First-principles data

formula; symmetry; method; electronic dielectric constant; ionic contribution to the dielectric constant; refractive index n; birefringence magnitude; reflectance in the transparent region below the gap; clamped-ion polarisability [Å³ per formula unit]
CsTlO2; R-3m; DFT-r2SCAN; 5.12; 11.3; 2.26; 0.268; 0.150; 10.1